First-principles data

boron nitride (BN) in P63/mmc; HSE06+D3; formation energy -1.34 eV/atom [experiment: formation enthalpy -1.307 eV/atom (hexagonal, 298 K)]